Q: What does HSE06 give for ordered CdSe<sub>0.25</sub>Te<sub>0.75</sub> (space group P4/mmm)?
A: The volume is 26.9 A^3/atom.

Task: estimate the r2SCAN result for CsCuI<sub>2</sub> (space group P4/nmm).
Answer: volume 38.6 A^3/atom